Calculated properties

Ba3SrTa2O9 (P63/m), gap: HSE06, wavelength: 589, thickness: 500 | r2SCAN+rVV10 with independent particles and HSE06's gap | spread of the absorption onset energy E_onset between polarisations: 0.20 eV | optical absorption coefficient α at 589 nm: 0.00 per μm | IPA optical dielectric constant: 3.72 | Abbe value: 41.4
AgWO3(OH)·H2O (P21), gap: HSE06, wavelength: 589, thickness: 500 | r2SCAN+rVV10 with independent particles and HSE06's gap | spread of the absorption onset energy E_onset between polarisations: 0.31 eV | optical absorption coefficient α at 589 nm: 0.00 per μm | theoretical maximum solar cell efficiency for a film 500 nm thick: 1.2 % | IPA optical dielectric constant: 4.27 | Abbe value: 18.9
orthorhombic germanium selenide | r2SCAN+D4 with independent particles and HSE06's gap | spread of the absorption onset energy E_onset between polarisations: 0.42 eV
MoTiB2O8 (I-4m2), gap: HSE06, wavelength: 589, thickness: 500 | r2SCAN with independent particles and HSE06's gap | spread of the absorption onset energy E_onset between polarisations: 0.08 eV | optical absorption coefficient α at 589 nm: 0.00 per μm | theoretical maximum solar cell efficiency for a film 500 nm thick: 4.3 % | IPA optical dielectric constant: 6.20 | Abbe value: 11.5
B3AsSe6 (Pa-3), gap: HSE06, wavelength: 405, thickness: 500 | r2SCAN with independent particles and HSE06's gap | spread of the absorption onset energy E_onset between polarisations: 0.00 eV | optical absorption coefficient α at 405 nm: 0.00 per μm | IPA optical dielectric constant: 4.83 | Abbe value: 10.6
TaRbB6O12 (R-3c), gap: HSE06, wavelength: 173, thickness: 500 | r2SCAN+rVV10 with independent particles and HSE06's gap | spread of the absorption onset energy E_onset between polarisations: 0.05 eV | optical absorption coefficient α at 173 nm: 71.16 per μm | IPA optical dielectric constant: 2.83 | Abbe value: 51.1
Rb2TeI4Cl2 (I4/mmm), gap: HSE06, wavelength: 589, thickness: 500 | r2SCAN with independent particles and HSE06's gap | spread of the absorption onset energy E_onset between polarisations: 0.02 eV | optical absorption coefficient α at 589 nm: 0.00 per μm | theoretical maximum solar cell efficiency for a film 500 nm thick: 11.0 % | IPA optical dielectric constant: 5.25
tritellurium dichloride (Te3Cl2) (P21/c) | r2SCAN+D4 with independent particles and HSE06's gap | spread of the absorption onset energy E_onset between polarisations: 0.10 eV